substitutional palladium on an hafnium site in a-Hf$_{41}$Si$_{11}$N$_{48}$, unweighted average over sites
functional: PBEsol on r2SCAN geometries
remark: not checked against measurements; a learned potential made the glass; some hops don't start from their lowest state; only 1 site gave a value; sites were chosen for an easy hop of the host's atom
E$_{b}$(solute–V_Hf), neighbouring pair, positive for attraction: -1.20 eV